{"compound": "Mo₄Pt₃Cu", "space_group": "Cmm2", "method": "PET-OMat-S (machine-learned potential)", "lowest q = 0 optical phonon frequency ν_opt (minus sign if imaginary) [cm^-1]": 91.08}